formula; space group; case; method; remark; result
Ag4CuS2; R-3m; (0001) surface, 21.3 Å film; vdW-DF3-opt2; -; density of states within about 0.2 eV of the Fermi level 0.389 states/eV per atom
cobalt zinc cadmium silicide (Co₆ZnCd₂Si₃); Cmmm; -; PBEsol; doubtful: it relaxed to a cell whose proportions differ from the given one's by over 8%; "density of states within about 0.4 eV of the Fermi level 0.644 states/eV per atom; shear modulus (Hill average) 92.32 GPa; Young's modulus (Hill average) 237.7 GPa; highest zone-centre vibration of the computed cell 403.1 cm⁻¹; energy of mixing from Co2ZnSi and Co2CdSi in the P4/mmm structure 13.50 meV/atom; Poisson's ratio (Hill average) 0.287"
Y6Ge3Se2Te; C2/m; neutral Y vacancy (next to 3 Ge, 2 Se and 1 Te), 36-atom cell; r2SCAN; -; density of states within about 0.4 eV of the Fermi level 0.313 states/eV per atom
tantalum zinc gallium carbide (Ta₄ZnGaC₂); P6̄m2; (112̄0) facet, 6.2 Å slab; PBEsol; -; work function 3.79 eV
ZrPtSi2; Cmcm; -; r2SCAN; -; "lattice constant a 3.760 Å; lattice constant b 17.85 Å; lattice constant c 3.916 Å; density 8.656 g/cm³; mean distance to the nearest neighbour 2.479 Å; shortest distance between two atoms 2.341 Å"
SrGeV₂O₈; P3̄; neutral Vac_{O} (1-fold site), supercell size: 36 atoms; MS1; -; "net spin moment of the cell 2 μB; largest spin moment on one atom 1.254 μB"
xifengite (Fe₅Si₃); -; vanadium-on-iron substitution (8-fold site), 1/20 substitution; PBEsol; -; substitution energy 0.54 eV
MgCo₂AsP; Fmm2; -; MACE-MPA-0 (machine-learned potential); -; volume 13.9 Å³ per atom